First-principles data

According to scalar-relativistic ωB97M-V, a two-atom system of uncharged Nb and Ag in free space (lowest-lying state found, unrestricted orbitals) (remark: unlike r2SCAN's) has a N↑ − N↓ at 0.5 Å separation of 4.

At the HSE06 (relaxed in HSE06) level, missing oxygen atom in amorphous In-Ga-Zn oxide with In, Ga and Zn in the atomic ratio 4:2:3 (168-atom model no. 2) (remark: a learned potential made the glass; not checked against measurements; the RPA puts such levels lower in energy) shows a trap depth below E_C of the (+2/0) level, with the energetically preferred site taken for each charge of -0.07 eV.

According to B2GP-PLYP-D3(BJ)//ωB97X-D3(BJ), the gas-phase dissociative electron attachment e⁻ + AlBr3(NHMe2) → AlBr2(NHMe2) + Br⁻ (remark: not checked against measurements) has a reaction threshold energy from thermochemistry at 0 K of 1.38 eV.

At the PBE0-D3(BJ)//ωB97X-D3(BJ) level, the gas-phase dissociative electron attachment e⁻ + Mo(C4H6)(CO)3 → Mo(CO)3⁻ + 1,3-C4H6 (ligand: butadiene) (remark: not checked against measurements) shows a reaction threshold energy from thermochemistry at 0 K of 1.05 eV.

At the optB88-vdW//r²SCAN+rVV10 level, the reaction O-H* + Hf(NMe2)4 → O-Hf(NMe2)3* + HNMe2 (Hf(NMe2)4 = tetrakis(dimethylamido)hafnium) at a full inhibitor layer of 1,2,4-triazole (bound by triazole + OH* → C2H2N3* + H2O; 3.4 per nm²) on amorphous SiO2 with 4.1 OH per nm² (1.45 nm² cell) (remark: not checked against measurements; a higher saddle may lie on the way; an unconfirmed saddle; one patch of a glass that a learned potential made; the slab has a lower form) shows an apparent barrier (transition state vs. separated reactants) of -0.20 eV and a barrier height measured from the adsorbed state of 1.08 eV.

According to a collision-limit estimate on PBE0-D3(BJ) with Lindemann falloff, the gas-phase reaction Zr(N(CH3)2)4 → Zr(N(CH3)2)3(CH3N) + CH3 (remark: not checked against measurements) has a log10(k_max / s⁻¹) at 300 °C in 100 Pa N₂, with k_max an upper bound on the rate constant of -11.4.

At the PBE0-D3(BJ) level, gaseous YCp2Cl shows a min. d(Y-C) (central atom–ligand) of 2.610 Å, a maximum Y-C distance between the central atom and its ligands of 2.623 Å, a d_Y-Cl (central atom-ligand bond) of 2.498 Å, a q(Y) of the central atom, IAO of 1.25 e and a net atomic charge of the central yttrium atom by Bader partitioning of 1.99 e.

At the HSE06 level, near-interface O vacancy in SiO₂/Si(001) (within a-SiO₂, 3.1 Å beyond interface 2, first shell of 2 Si) (remark: one site in one model; the defect moves or rebonds away from this site) shows a net spin polarization N↑ − N↓ in charge state -2 of 0.00 Bohr magnetons and a shortest distance between Si atoms on opposite sides of the vacancy, charge state -2 of 4.88 Å.

At the RPBE//rev-vdW-DF2 level, NiSi(111), Ni/Si-terminated: cyclo[C(CCH₃)CCHCHCH]* → cyclo[C(CCH₂)CCHCHCH]* + H* shows an activation energy (E_a) relative to the adsorbed reactant state of 1.25 eV.

According to DD-PBE0, a-InGaZnO (In:Ga:Zn = 1:3:2) with one O atom replaced by N (O site, originally CN = 3 with r(O–Ga) = 1.82, 1.88 Å and r(O–Zn) = 1.94 Å) (remark: a learned potential made the glass; not checked against measurements, and a related check on crystals missed; a single hole may be bound too weakly; one site in one model) has a (+1/0) charge transition level below the CBM of 1.86 eV, a (0/-1) charge transition level below the CBM of 1.47 eV, a (+1/0) charge transition level above the VBM of 2.04 eV and a (0/-1) charge transition level above the VBM of 2.43 eV.

According to r²SCAN, interstitial O next to interstitial O in HfO2 in Pca21 (in its lowest form at each charge) (remark: not checked against measurements) has a (+2/0) charge transition level above the VBM of 0.19 eV, a pressure coefficient of the (+2/0) transition level relative to the valence band maximum of -15 meV/GPa and a d(E_C − E_T)/dp, +2/0 level of 26 meV/GPa.

At the r²SCAN+rVV10 level, tetragonal (P42/nmc) Hf0.5Zr0.5O2 with Ca on 3.12% of the cation sites and compensating vacancies on 1.56% of the O sites (clamped to the polar phase's (111) plane at +1% biaxial strain, in its own lowest orientation, one quasi-random Zr16Hf15CaO63 cell) shows a mean Bader net atomic charge on calcium of 1.58 e, a mean Bader net atomic charge on hafnium of 2.73 e, a mean Bader net atomic charge on zirconium of 2.70 e and a mean Bader net atomic charge on oxygen of -1.36 e.